Calculated properties

RPBE//rev-vdW-DF2 run on the reaction RuH(PF2)2(PF3)* → Ru(PF2)2(PF3)* + H* on Ru(0001) finished: activation barrier from the adsorbed reactant = 0.18 eV
RPBE//rev-vdW-DF2 run on loss of one O atom from adsorbed MoO2I2 to the Mo(110) surface, leaving MoOI2* and O* (remark: it probably has a faster way to split) finished: activation barrier from the adsorbed reactant = 0.38 eV, energy of the transition state relative to the gas-phase reactant = -3.64 eV